Relaxed structures from a DFT study of Mg substituting for Si at the (112)[1-10] symmetric tilt grain boundary in C11b WSi2

They can include metastable forms and reference structures, such as a clean host or a free molecule. Learned potentials proposed many of the starting structures, and made any amorphous part.

A slab (1 Mg, 111 Si and 56 W atoms), relaxed in r2SCAN with the first 20 atoms held:
168
Lattice="9.0838 0 0 4.5419 9.0292 0 0 0 40.47" pbc="T T F"
Si 5.676 2.762 17.906
Si 10.218 2.762 17.906
Si 5.676 7.276 17.906
Si 10.218 7.276 17.906
Si 3.405 4.038 18.129
Si 7.947 4.038 18.129
Si 7.947 8.552 18.129
Si 12.489 8.552 18.129
W 1.134 0.542 19.252
W 5.676 0.542 19.252
W 5.676 5.057 19.252
W 10.218 5.057 19.252
Si 3.405 4.036 20.371
Si 7.947 4.036 20.371
Si 7.947 8.551 20.371
Si 12.489 8.551 20.371
Si 5.676 2.761 20.596
Si 10.218 2.761 20.596
Si 5.676 7.275 20.596
Si 10.218 7.275 20.596
Si 3.405 2.213 6.501
Si 7.947 2.213 6.501
Si 3.405 6.727 6.501
Si 7.947 6.727 6.501
W 5.676 2.812 7.374
W 10.218 2.812 7.374
W 5.676 7.327 7.374
W 10.218 7.327 7.374
Si 3.405 4.01 7.985
Si 7.947 4.01 7.985
Si 7.947 8.525 7.985
Si 12.489 8.525 7.985
Si 1.134 0.6 8.485
Si 5.676 0.6 8.485
Si 5.676 5.115 8.485
Si 10.218 5.115 8.485
W 3.405 1.739 9.262
W 7.947 1.739 9.262
W 3.406 6.254 9.262
W 7.947 6.254 9.262
Si 5.676 2.852 9.885
Si 10.218 2.852 9.885
Si 5.676 7.367 9.885
Si 10.218 7.367 9.885
Si 3.405 3.995 10.536
Si 7.947 3.995 10.536
Si 7.947 8.51 10.536
Si 12.489 8.51 10.536
W 1.135 0.604 11.209
W 5.676 0.604 11.209
W 5.676 5.119 11.209
W 10.218 5.119 11.209
Si 3.405 1.728 11.841
Si 7.947 1.728 11.841
Si 3.405 6.243 11.841
Si 7.947 6.243 11.841
Si 5.676 2.861 12.528
Si 10.218 2.861 12.528
Si 5.676 7.376 12.528
Si 10.218 7.376 12.528
W 3.405 3.992 13.15
W 7.947 3.992 13.15
W 7.947 8.507 13.15
W 12.489 8.507 13.15
Si 1.134 0.593 13.814
Si 5.676 0.593 13.814
Si 5.676 5.107 13.814
Si 10.218 5.107 13.814
Si 3.405 1.728 14.492
Si 7.947 1.728 14.492
Si 3.405 6.242 14.492
Si 7.947 6.242 14.492
W 5.676 2.853 15.15
W 10.218 2.853 15.15
W 5.676 7.368 15.15
W 10.218 7.368 15.15
Si 3.405 3.988 15.692
Si 7.947 3.988 15.692
Si 7.947 8.503 15.692
Si 12.489 8.503 15.692
Si 1.134 0.586 16.48
Si 5.676 0.586 16.48
Si 5.676 5.101 16.48
Si 10.218 5.101 16.48
W 3.405 1.722 17.039
W 7.947 1.722 17.039
W 3.405 6.237 17.039
W 7.947 6.237 17.039
W 3.405 1.721 21.463
W 7.947 1.721 21.463
W 3.405 6.235 21.463
W 7.947 6.235 21.463
Si 1.134 0.585 22.019
Si 5.676 0.584 22.018
Si 5.676 5.099 22.017
Si 10.218 5.099 22.018
Si 3.404 3.987 22.808
Si 7.947 3.987 22.808
Si 7.946 8.501 22.809
Si 12.488 8.501 22.809
W 5.676 2.85 23.35
W 10.217 2.851 23.35
W 5.676 7.366 23.35
W 10.217 7.365 23.351
Si 3.405 1.729 24.011
Si 7.946 1.729 24.011
Si 3.405 6.244 24.011
Si 7.946 6.244 24.011
Si 1.133 0.592 24.686
Si 5.675 0.591 24.683
Si 5.675 5.105 24.679
Si 10.217 5.106 24.684
W 3.404 3.991 25.353
W 7.946 3.991 25.352
W 7.946 8.506 25.354
W 12.488 8.506 25.354
Si 5.675 2.866 25.974
Si 10.217 2.867 25.977
Si 5.675 7.383 25.975
Si 10.217 7.381 25.976
Si 3.404 1.729 26.66
Si 7.947 1.729 26.66
Si 3.405 6.246 26.663
Si 7.945 6.246 26.663
W 1.133 0.612 27.293
W 5.675 0.61 27.29
W 5.675 5.124 27.284
W 10.217 5.124 27.291
Si 3.402 3.997 27.958
Si 7.949 3.997 27.957
Si 7.945 8.515 27.963
Si 12.489 8.515 27.963
Si 5.675 2.856 28.618
Si 10.217 2.858 28.625
Si 5.675 7.384 28.624
Si 10.217 7.375 28.623
W 3.41 1.741 29.257
W 7.941 1.741 29.257
W 3.398 6.252 29.254
W 7.953 6.252 29.254
Si 5.675 0.608 29.916
Si 5.675 5.122 29.879
Si 10.217 5.13 29.928
Si 1.133 0.625 29.962
Si 3.403 3.992 30.588
Si 7.947 3.992 30.589
Si 7.941 8.502 30.593
Si 12.493 8.502 30.593
W 5.676 7.377 31.149
W 5.675 2.868 31.198
W 10.217 2.874 31.197
W 10.217 7.384 31.203
Si 3.352 1.736 31.993
Si 7.998 1.737 31.993
Si 3.413 6.28 32.026
Si 7.938 6.28 32.025
Si 5.675 5.097 32.352
Si 5.676 0.619 32.462
Si 10.217 5.148 32.477
Si 1.134 0.518 32.587
W 3.401 3.963 33.094
W 7.949 3.964 33.094
W 7.983 8.503 33.099
W 12.451 8.503 33.098
Si 10.217 3.321 33.937
Si 5.675 3.451 34.01
Si 10.217 7.888 34.003
Mg 5.676 7.077 34.169

A slab (1 Mg, 111 Si and 56 W atoms), relaxed in r2SCAN with the first 20 atoms held:
168
Lattice="9.0838 0 0 4.5419 9.0292 0 0 0 40.47" pbc="T T F"
Si 5.676 2.762 17.906
Si 10.218 2.762 17.906
Si 5.676 7.276 17.906
Si 10.218 7.276 17.906
Si 3.405 4.038 18.129
Si 7.947 4.038 18.129
Si 7.947 8.552 18.129
Si 12.489 8.552 18.129
W 1.134 0.542 19.252
W 5.676 0.542 19.252
W 5.676 5.057 19.252
W 10.218 5.057 19.252
Si 3.405 4.036 20.371
Si 7.947 4.036 20.371
Si 7.947 8.551 20.371
Si 12.489 8.551 20.371
Si 5.676 2.761 20.596
Si 10.218 2.761 20.596
Si 5.676 7.275 20.596
Si 10.218 7.275 20.596
Mg 1.133 0.497 5.747
Si 7.933 6.805 6.439
Si 12.501 6.805 6.439
Si 3.418 2.228 6.5
Si 7.933 2.228 6.499
W 5.676 2.813 7.371
W 10.218 2.836 7.393
W 5.675 7.322 7.363
W 10.217 7.329 7.363
Si 3.393 4.014 7.988
Si 7.959 4.014 7.988
Si 7.963 8.527 8.002
Si 12.472 8.527 8.002
Si 1.134 0.603 8.532
Si 5.675 0.601 8.49
Si 5.676 5.109 8.486
Si 10.217 5.136 8.496
W 3.404 1.74 9.252
W 7.948 1.74 9.252
W 3.402 6.258 9.259
W 7.95 6.258 9.259
Si 5.676 2.853 9.88
Si 10.218 2.856 9.895
Si 5.676 7.364 9.878
Si 10.218 7.37 9.882
Si 3.409 3.999 10.542
Si 7.943 3.999 10.542
Si 7.947 8.508 10.544
Si 12.488 8.508 10.544
W 1.134 0.604 11.213
W 5.676 0.607 11.207
W 5.676 5.112 11.213
W 10.218 5.119 11.208
Si 3.405 1.729 11.841
Si 7.947 1.728 11.841
Si 3.408 6.242 11.834
Si 7.944 6.242 11.834
Si 5.676 2.864 12.526
Si 10.218 2.863 12.53
Si 5.676 7.375 12.527
Si 10.218 7.376 12.529
W 3.403 3.991 13.151
W 7.949 3.991 13.151
W 7.947 8.506 13.15
W 12.489 8.506 13.15
Si 1.134 0.592 13.817
Si 5.676 0.593 13.814
Si 5.676 5.107 13.813
Si 10.218 5.107 13.814
Si 3.405 1.728 14.491
Si 7.947 1.728 14.491
Si 3.405 6.242 14.491
Si 7.947 6.242 14.491
W 5.676 2.853 15.149
W 5.676 7.367 15.149
W 10.218 7.367 15.149
W 10.218 2.852 15.152
Si 3.405 3.988 15.692
Si 7.947 3.988 15.692
Si 7.947 8.503 15.692
Si 12.489 8.503 15.692
Si 1.134 0.586 16.481
Si 5.676 0.586 16.48
Si 5.676 5.1 16.48
Si 10.218 5.101 16.48
W 3.406 1.723 17.038
W 7.946 1.723 17.038
W 3.405 6.237 17.039
W 7.947 6.237 17.039
W 3.405 1.721 21.463
W 7.947 1.721 21.463
W 3.405 6.235 21.463
W 7.947 6.235 21.463
Si 1.134 0.584 22.019
Si 5.676 0.584 22.018
Si 5.676 5.099 22.018
Si 10.218 5.099 22.018
Si 3.405 3.986 22.808
Si 7.947 3.986 22.808
Si 7.947 8.501 22.808
Si 12.489 8.501 22.808
W 5.676 2.85 23.351
W 10.218 2.85 23.351
W 5.676 7.365 23.351
W 10.218 7.365 23.351
Si 3.405 1.729 24.01
Si 7.947 1.729 24.01
Si 3.405 6.243 24.01
Si 7.947 6.243 24.01
Si 1.134 0.591 24.685
Si 5.676 0.59 24.682
Si 5.676 5.106 24.683
Si 10.218 5.106 24.685
W 3.405 3.99 25.353
W 7.946 3.99 25.353
W 7.947 8.505 25.353
W 12.488 8.505 25.353
Si 5.676 2.867 25.975
Si 10.218 2.866 25.975
Si 5.676 7.381 25.977
Si 10.217 7.38 25.974
Si 3.405 1.729 26.658
Si 7.946 1.729 26.658
Si 3.406 6.244 26.662
Si 7.945 6.244 26.662
W 1.134 0.61 27.292
W 5.676 0.608 27.292
W 5.676 5.124 27.29
W 10.218 5.125 27.292
Si 3.405 3.999 27.957
Si 7.947 3.999 27.957
Si 7.944 8.512 27.956
Si 12.491 8.512 27.956
Si 5.676 2.861 28.619
Si 10.217 2.858 28.616
Si 5.675 7.377 28.632
Si 10.217 7.372 28.619
W 3.408 1.738 29.251
W 7.944 1.738 29.251
W 3.402 6.252 29.26
W 7.95 6.252 29.26
Si 5.676 0.613 29.918
Si 5.676 5.126 29.921
Si 10.218 5.128 29.935
Si 1.134 0.625 29.959
Si 3.405 3.989 30.585
Si 7.947 3.989 30.585
Si 7.945 8.505 30.576
Si 12.49 8.505 30.576
W 5.676 2.877 31.199
W 10.218 2.871 31.187
W 5.676 7.391 31.18
W 10.218 7.381 31.201
Si 3.37 1.729 31.968
Si 7.981 1.729 31.968
Si 3.419 6.257 31.99
Si 7.933 6.257 31.989
Si 5.676 0.622 32.459
Si 10.217 5.136 32.516
Si 5.676 5.156 32.484
Si 1.133 0.553 32.598
W 3.402 3.935 33.089
W 7.948 3.935 33.088
W 7.975 8.498 33.057
W 12.459 8.498 33.057
Si 10.217 3.179 33.863
Si 10.217 7.817 33.928
Si 5.675 3.355 33.961

A slab (112 Si and 56 W atoms), relaxed in r2SCAN with the first 20 atoms held:
168
Lattice="9.0838 0 0 4.5419 9.0292 0 0 0 40.47" pbc="T T F"
Si 5.676 2.762 17.906
Si 10.218 2.762 17.906
Si 5.676 7.276 17.906
Si 10.218 7.276 17.906
Si 3.405 4.038 18.129
Si 7.947 4.038 18.129
Si 7.947 8.552 18.129
Si 12.489 8.552 18.129
W 1.134 0.542 19.252
W 5.676 0.542 19.252
W 5.676 5.057 19.252
W 10.218 5.057 19.252
Si 3.405 4.036 20.371
Si 7.947 4.036 20.371
Si 7.947 8.551 20.371
Si 12.489 8.551 20.371
Si 5.676 2.761 20.596
Si 10.218 2.761 20.596
Si 5.676 7.275 20.596
Si 10.218 7.275 20.596
Si 0.678 0.544 6.23
Si 7.948 6.677 6.533
Si 7.843 1.887 6.594
Si 3.418 2.117 6.57
Si 3.398 6.56 6.589
W 5.681 7.389 7.33
W 5.667 2.83 7.385
W 10.209 2.796 7.409
W 10.217 7.314 7.371
Si 3.373 4.025 7.942
Si 7.954 3.971 7.915
Si 12.445 8.568 7.862
Si 7.975 8.537 7.955
Si 5.666 0.61 8.5
Si 5.692 5.116 8.472
Si 10.185 5.121 8.487
Si 1.166 0.592 8.633
W 3.395 1.737 9.256
W 7.958 1.742 9.262
W 3.419 6.254 9.254
W 7.93 6.26 9.253
Si 5.673 2.864 9.88
Si 10.215 2.868 9.907
Si 5.669 7.363 9.879
Si 10.224 7.362 9.882
Si 3.408 4.011 10.525
Si 7.943 4.01 10.518
Si 7.954 8.503 10.536
Si 12.487 8.509 10.517
W 1.133 0.606 11.225
W 5.676 0.607 11.2
W 5.676 5.114 11.216
W 10.215 5.124 11.208
Si 3.405 1.73 11.844
Si 7.944 1.729 11.848
Si 3.405 6.239 11.843
Si 7.944 6.242 11.837
Si 5.675 2.867 12.526
Si 10.217 2.866 12.536
Si 5.675 7.377 12.526
Si 10.218 7.378 12.528
W 7.949 3.991 13.149
W 12.487 8.507 13.148
W 3.401 3.991 13.15
W 7.947 8.507 13.15
Si 1.134 0.591 13.826
Si 5.675 0.592 13.814
Si 5.675 5.108 13.811
Si 10.217 5.109 13.813
Si 3.405 1.729 14.492
Si 7.946 1.73 14.491
Si 3.405 6.243 14.492
Si 7.946 6.243 14.491
W 5.675 2.853 15.149
W 10.217 2.853 15.155
W 5.676 7.367 15.151
W 10.218 7.367 15.15
Si 3.404 3.989 15.691
Si 7.946 3.989 15.691
Si 7.947 8.503 15.692
Si 12.488 8.503 15.691
Si 1.134 0.586 16.484
Si 5.676 0.587 16.48
Si 5.676 5.1 16.481
Si 10.218 5.101 16.481
W 3.406 1.722 17.04
W 7.946 1.722 17.039
W 3.405 6.237 17.039
W 7.947 6.237 17.039
W 3.405 1.721 21.464
W 7.947 1.721 21.464
W 3.405 6.236 21.464
W 7.947 6.236 21.464
Si 1.134 0.584 22.019
Si 5.676 0.584 22.018
Si 5.676 5.099 22.018
Si 10.218 5.099 22.018
Si 3.405 3.987 22.808
Si 7.947 3.987 22.808
Si 7.947 8.501 22.808
Si 12.489 8.501 22.808
W 5.676 2.851 23.351
W 10.218 2.851 23.351
W 5.676 7.366 23.352
W 10.218 7.365 23.351
Si 3.405 1.729 24.01
Si 7.947 1.729 24.01
Si 3.405 6.244 24.01
Si 7.947 6.244 24.01
Si 1.134 0.591 24.685
Si 5.676 0.591 24.682
Si 5.676 5.106 24.683
Si 10.218 5.106 24.685
W 3.405 3.991 25.353
W 7.946 3.991 25.353
W 7.947 8.505 25.354
W 12.488 8.505 25.354
Si 5.676 2.868 25.975
Si 10.218 2.867 25.975
Si 5.676 7.382 25.977
Si 10.218 7.381 25.974
Si 3.405 1.73 26.658
Si 7.946 1.73 26.658
Si 3.406 6.245 26.662
Si 7.945 6.244 26.662
W 1.134 0.611 27.293
W 5.676 0.609 27.292
W 5.676 5.125 27.29
W 10.218 5.126 27.292
Si 3.405 4 27.957
Si 7.947 4 27.957
Si 7.944 8.513 27.956
Si 12.491 8.513 27.956
Si 5.676 2.862 28.619
Si 10.218 2.859 28.616
Si 5.675 7.378 28.633
Si 10.217 7.373 28.619
W 3.408 1.739 29.251
W 7.944 1.739 29.251
W 3.402 6.253 29.26
W 7.95 6.253 29.26
Si 5.676 0.614 29.918
Si 5.676 5.127 29.922
Si 10.218 5.129 29.935
Si 1.134 0.626 29.959
Si 3.405 3.99 30.585
Si 7.947 3.99 30.585
Si 7.945 8.505 30.576
Si 12.491 8.505 30.576
W 5.676 2.878 31.199
W 10.218 2.872 31.187
W 5.676 7.392 31.18
W 10.218 7.382 31.201
Si 3.371 1.73 31.969
Si 7.981 1.731 31.968
Si 3.419 6.258 31.99
Si 7.933 6.258 31.99
Si 5.676 0.622 32.46
Si 10.218 5.137 32.516
Si 5.676 5.157 32.484
Si 1.134 0.553 32.599
W 3.402 3.936 33.089
W 7.948 3.936 33.088
W 7.976 8.499 33.057
W 12.459 8.499 33.058
Si 10.217 3.179 33.863
Si 10.217 7.817 33.928
Si 5.675 3.357 33.961
